DFT results

compound	case	theory	remark	result
clean Si(001)-2×1	reaction SnH4(g) → SnH3* + H* (dissociative adsorption) at neighbouring atoms of two dimers in one row (bare Si and bare Si), 2.36 nm² cell	RPBE//r²SCAN+rVV10	r2SCAN+rVV10 missed its lab check on barriers; a barrierless path may exist; a state with two lone dangling bonds may have a lower, spin-polarized form	activation energy from the adsorbed state 0.06 eV; ΔE_TS with reactants at infinite separation as reference -0.06 eV; reverse barrier height E_b,rev 1.57 eV
α-cristobalite SiO2(101) with 4.9 single silanols per nm²	reaction O-H* + SiMe3(OMe) → O-SiMe3* + MeOH (first ligand exchange), 1.63 nm² cell	rev-vdW-DF2//r²SCAN+rVV10	r2SCAN+rVV10 missed its lab check on barriers	activation energy from the adsorbed state 1.30 eV; ΔE_TS with reactants at infinite separation as reference 0.52 eV; E_a,rev (from adsorbed products) 1.69 eV